compound	symmetry	functional	lattice constant a [Å]	lattice constant b [Å]	lattice constant c [Å]
monoclinic Ni5Pt2Fe2Mn	C2/m, No. 12	r²SCAN	7.996	3.724	8.252